DFT results

[DFT (r2SCAN)] LaNi3AuGa (P2/m): elastic constant (C11) = 194 GPa, elastic constant (C12) = 109 GPa, elastic constant (C13) = 94.5 GPa, elastic constant (C22) = 222 GPa, elastic constant (C23) = 84.0 GPa, elastic constant (C33) = 197 GPa
[DFT (r2SCAN)] monoclinic TlP3O9 (Cc, monoclinic): electron mass (at 19° from a) = 0.86 m_e, electron mass (at 19° from the normal to the ab plane) = 1.1 m_e, electron mass (along b) = 1.3 m_e
[DFT (r2SCAN)] tetragonal SnGaPdIrSr (P4/nmm, tetragonal): width of hyperbolic range = 0.00 eV, mean interband ε2 from 800 to 2500 nm = 39
[r²SCAN+rVV10] tetragonal CuAg2GeTe4 (I-4, tetragonal): wavelength (dip in reflectance) = 550 nm, reflectance (dip in reflectance) = 20 %
[DFT (r2SCAN)] Ni4PtGa (Imma): nearest neighbours (Ni–Ga) = 2.35 Å, nearest neighbours (Ni–Ni) = 2.46 Å, nearest neighbours (Ni–Pt) = 2.54 Å
[r²SCAN+rVV10] tetragonal magnesium aluminum selenide MgAl2Se4 (I-4, tetragonal): shear modulus = 21.5 GPa, Young's modulus = 54.7 GPa, Poisson ratio = 0.27, density = 3.72 g/cm³, hydrostatic bulk modulus = 40.4 GPa, universal anisotropy index = 1.3
[r²SCAN+rVV10] monoclinic calcium iridium fluoride CaIrF6 (C2/m, monoclinic): hole mass (at 5° from [101]) = 19 m_e, hole mass (at 9° from [10−1]) = 42 m_e
[DFT (r2SCAN)] rhombohedral copper manganese titanium selenide Cu2MnTi3Se8 (R-3m, rhombohedral): plasma frequency = 1.68 eV, rms Fermi velocity = 2.88 ×10⁵ m/s, resistivity times mean free path = 52.8 ×10⁻¹⁶ Ω m², lowest plasma frequency = 1.60 eV, highest plasma frequency = 1.84 eV, resistivity times mean free path along best axis = 46.2 ×10⁻¹⁶ Ω m²
[DFT (r2SCAN)] rhombohedral BaRhB2O6 (R-3, rhombohedral): distance to the next valence band of its spin = 0.01 eV
[DFT (r2SCAN)] trigonal ruthenium phosphide Ru3P2 (P-3m1, trigonal): wavelength (dip in reflectance) = 740 nm, reflectance (dip in reflectance) = 39 %
[DFT (r2SCAN)] tetragonal magnesium iridium tin silicide Mg2Ir5SnSi2 (P4/mbm, tetragonal): states at the Fermi level = 0.24 per eV per atom
[DFT (r2SCAN)] orthorhombic Cr5MnRh6 intermetallic (Cmmm, orthorhombic): mean Bader basin volume (Cr) = 10.4 Å³, mean Bader basin volume (Mn) = 10.7 Å³, mean Bader basin volume (Rh) = 16.8 Å³
[r²SCAN+rVV10 shifted to the HSE06 gap] Cs3Sr2US6 (C2/m): refractive index at long wavelengths = 2.05, electronic permittivity = 4.19, refractive index at 589 nm = 2.13, birefringence at long wavelengths = 0.022, birefringence at 589 nm = 0.029, Abbe number = 17
[DFT (r2SCAN)] monoclinic BaHfP2O8 (C2/m, monoclinic): electron mass (along b) = 0.84 m_e, electron mass (at 9° from the normal to the ab plane) = 1.5 m_e, electron mass (at 9° from a) = 5.4 m_e
[r²SCAN+rVV10] orthorhombic rubidium palladium telluride Rb2PdTe2 (Immm, orthorhombic): mean Bader charge (Rb) = 0.77 e, mean Bader charge (Pd) = -0.23 e, mean Bader charge (Te) = -0.65 e
[r²SCAN+U] Sr2CrTaO6 (Fm-3m): volume = 12 Å³/atom
[DFT (r2SCAN)] tetragonal yttrium rhodium gallium germanide YRh2GaGe (I4mm, tetragonal): width of hyperbolic range = 0.00 eV, mean interband ε2 from 800 to 2500 nm = 26
[DFT (r2SCAN)] orthorhombic Ca3Y3Sn4 intermetallic (Amm2, orthorhombic): unscreened plasma energy of free electrons = 1.58 eV, least unscreened plasma energy over polarisations = 1.52 eV, lowest plasmon = 12.86 eV, sunlight absorbed by an opaque piece = 53 %, daylight through a 10 nm film = 27 %, width of hyperbolic range = 0.00 eV
[r²SCAN+rVV10] triclinic AgBSe2 (P-1, triclinic): bulk over shear modulus = 2.85, longitudinal sound speed = 2.44 km/s, transverse sound speed = 1.19 km/s, mean sound speed = 1.34 km/s, Debye temperature = 140 K, minimum lattice thermal conductivity = 0.33 W/(m K)
[r²SCAN+rVV10] KCuUSe3 (Cmcm): band centre from the valence band top (filled shells, U 5f) = -0.70 eV, electrons per atom (filled shells, Se 4p) = 4.6, band centre from the valence band top (filled shells, Se 4p) = -2.90 eV
[r²SCAN+rVV10] CsHoHgTe3 (Cmcm): hole mass (along a) = 0.18 m_e, hole mass (along c) = 0.94 m_e, hole mass (along b) = 2.4 m_e
[DFT (r2SCAN)] tetragonal holmium platinum silicide HoPt2Si2 (P4/nmm, tetragonal): states at the Fermi level = 0.44 per eV per atom
[r²SCAN+U] trigonal calcium nickel manganese oxide Ca2NiMnO6 (P312, trigonal): site moments (Ni) = 0.03 μB, site moments (Mn) = 2.57 μB
[DFT (r2SCAN)] cubic Nb6MoIn intermetallic (Pm-3, cubic): nearest neighbours (Nb–Nb) = 2.53 Å, nearest neighbours (Nb–Mo) = 2.91 Å, nearest neighbours (Nb–In) = 2.96 Å
[DFT (r2SCAN)] trigonal Ba2Sn6Bi intermetallic (P-3m1, trigonal): unscreened plasma energy of free electrons = 4.21 eV, least unscreened plasma energy over polarisations = 3.18 eV, lowest plasmon = 11.21 eV, plasmonic quality −ε1/ε2 at 633 nm = 0.39, sunlight absorbed by an opaque piece = 34 %, daylight through a 10 nm film = 23 %
[DFT (r2SCAN)] monoclinic Sr4Ca3Pt2 intermetallic (C2/m, monoclinic): elastic constant (C11) = 35.7 GPa, elastic constant (C12) = 20.4 GPa, elastic constant (C13) = 13.4 GPa, elastic constant (C22) = 42.8 GPa, elastic constant (C23) = 20.4 GPa, elastic constant (C33) = 24.8 GPa
[DFT (r2SCAN)] monoclinic Ca5Zn4 intermetallic (P21/c, monoclinic): states at the Fermi level = 0.85 per eV per atom
[DFT (r2SCAN)] La2PtAgZn (P21/m): mean Bader charge (La) = 1.40 e, mean Bader charge (Pt) = -1.51 e, mean Bader charge (Ag) = -1.13 e, mean Bader charge (Zn) = -0.16 e
[DFT (r2SCAN)] triclinic Pd4Cu7Ag intermetallic (P-1, triclinic): resistivity times mean free path along worst axis = 11.2 ×10⁻¹⁶ Ω m²
[r²SCAN+rVV10] rhombohedral yttrium indium selenide Y2InSe (R-3m, rhombohedral): interband ε2 (3 eV) = 7.5, interband ε2 (5 eV) = 7.5
[DFT (r2SCAN)] tetragonal Ta4MoFe intermetallic (P4/mmm, tetragonal): shear modulus = 84.7 GPa, Young's modulus = 225 GPa, Poisson ratio = 0.33, density = 14.8 g/cm³, hydrostatic bulk modulus = 218 GPa, universal anisotropy index = 0.12
[DFT (r2SCAN)] orthorhombic potassium calcium cadmium fluoride KCaCd2F8 (Pmmm, orthorhombic): volume = 14 Å³/atom